Computed values

| crystal | space group | theory | result | expt. |
|---|---|---|---|---|
| Gd2S3-type Sc2O3 | Pnma | r²SCAN | theoretical density 4.44 g cm⁻³; E_compound − E_competing phases 151 meV atom⁻¹; cohesive energy of the solid 7.02 eV atom⁻¹ | Sc2O3 (Ia-3): cohesive energy = 7.07 eV per atom (heats of formation); Sc2O3 (cubic, Ia-3): density = 3.85 g/cm³ |
| Al2CTe | I-42d | r²SCAN | theoretical density 4.31 g cm⁻³; E_compound − E_competing phases 103 meV atom⁻¹; cohesive energy of the solid 4.53 eV atom⁻¹ | - |
| FePt4 | I4/m | r²SCAN | theoretical density 18.71 g cm⁻³; E_compound − E_competing phases 66 meV atom⁻¹; cohesive energy of the solid 5.67 eV atom⁻¹; density of states at the Fermi energy 0.99 per eV per atom | - |
| Zr2ZnAl3 | R-3m | r²SCAN+rVV10 | theoretical density 5.30 g cm⁻³; E_compound − E_competing phases -20 meV atom⁻¹; cohesive energy of the solid 4.73 eV atom⁻¹; density of states at the Fermi energy 0.42 per eV per atom | - |
| MoO4Pd | P-1 | r²SCAN+U | theoretical density 5.86 g cm⁻³; E_compound − E_competing phases 70 meV atom⁻¹ | - |
| AsLa5S4 | I4/mmm | r²SCAN | theoretical density 5.65 g cm⁻³; E_compound − E_competing phases 8 meV atom⁻¹; cohesive energy of the solid 5.75 eV atom⁻¹; density of states at the Fermi energy 0.47 per eV per atom | - |
| HgMgSc2 | Fm-3m | r²SCAN+rVV10 | theoretical density 6.05 g cm⁻³; E_compound − E_competing phases 59 meV atom⁻¹; cohesive energy of the solid 3.03 eV atom⁻¹; density of states at the Fermi energy 0.72 per eV per atom | - |
| Si2TaTi2 | P4/mbm | r²SCAN | theoretical density 7.27 g cm⁻³; E_compound − E_competing phases -7 meV atom⁻¹; cohesive energy of the solid 6.10 eV atom⁻¹; density of states at the Fermi energy 0.41 per eV per atom | - |
| InRhTb | P-62m | r²SCAN | theoretical density 9.87 g cm⁻³; E_compound − E_competing phases 6 meV atom⁻¹; density of states at the Fermi energy 0.60 per eV per atom | - |
| CoNiO12V4 | C2 | r²SCAN+U | theoretical density 3.58 g cm⁻³; E_compound − E_competing phases -1 meV atom⁻¹ | - |
| BBe3Co4 | P4/mmm | r²SCAN | theoretical density 6.92 g cm⁻³; E_compound − E_competing phases 41 meV atom⁻¹; cohesive energy of the solid 4.76 eV atom⁻¹; density of states at the Fermi energy 0.48 per eV per atom | - |
| CsCl-type ruthenium monoaluminide | - | r²SCAN | theoretical density 7.98 g cm⁻³; E_compound − E_competing phases -74 meV atom⁻¹; density of states at the Fermi energy 0.78 per eV per atom | density = 7.87 g/cm³ (CsCl type (B2), theoretical density) |
| Bi8K2Se13 | C2/m | r²SCAN+rVV10 | theoretical density 6.71 g cm⁻³; E_compound − E_competing phases -4 meV atom⁻¹; cohesive energy of the solid 3.11 eV atom⁻¹ | - |
| Pt2Sc5 | C2/c | r²SCAN | theoretical density 6.69 g cm⁻³; E_compound − E_competing phases 39 meV atom⁻¹; cohesive energy of the solid 5.36 eV atom⁻¹; density of states at the Fermi energy 1.33 per eV per atom | - |
| orthorhombic antimony(III) sulfide | - | r²SCAN+rVV10 | theoretical density 4.56 g cm⁻³; E_compound − E_competing phases -69 meV atom⁻¹; cohesive energy of the solid 3.26 eV atom⁻¹ | density = 4.6276 g/cm³ (stibnite, 298 K, X-ray diffraction), cohesive energy = 3.12 eV per atom (heats of formation) |
| GaInSe3 | P61 | r²SCAN | theoretical density 5.12 g cm⁻³; E_compound − E_competing phases -12 meV atom⁻¹; cohesive energy of the solid 3.27 eV atom⁻¹ | - |